Simulation summary

According to HSE06, CuAu-ordered InAlAs2 [P-4m2] has a calculated band-gap energy of 1.46 eV.
According to HSE06, orthorhombic Ca₃AlSb₃ [Pnma] has a calculated band-gap energy of 0.76 eV. Measurements on it find a band gap of 0.65 eV.